TaN(001)–amorphous Al2O3–TaN(001) junction with O added at an areal density of 4.8 nm⁻², Ta atom (bonded to 1 O at 2.03 Å and 4 N at 2.15 to 2.27 Å; 2.3 Å from the defect's centre; in the electrode's outer plane) at an N vacancy (in the electrode's outer plane) in a stack
functional: LAK ΔSCF on r²SCAN geometries
remark: atoms' shifts narrowly missed their lab check; one small model of the interface; the stack has a lower, rebuilt form
Ta 4f binding energy relative to gas-phase TaF5 (solid referenced to the Fermi level, gas to the vacuum level): -11.87 eV
Ta 4f core-level shift (CLS) referenced to the mean binding energy within the electrode in the absence of the defect: -0.22 eV

amorphous HfO2 between TaN(001) electrodes with 4.8 more O per nm², Ta atom (bonded to 1 H at 1.75 Å and 5 N at 2.13 to 2.34 Å; bonded to the added H; 4.5 Å into the electrode from the electrode's other outer plane) at interstitial H (3.2 Å into the electrode from the electrode's outer plane) in a stack
functional: r²SCAN ΔSCF
remark: atoms' shifts narrowly missed their lab check; one small model of the interface; the stack has a lower, rebuilt form
Ta 4f binding energy relative to gas-phase TaF5 (solid referenced to the Fermi level, gas to the vacuum level): -11.97 eV
Ta 4f core-level shift (CLS) referenced to the mean binding energy within the electrode in the absence of the defect: -0.11 eV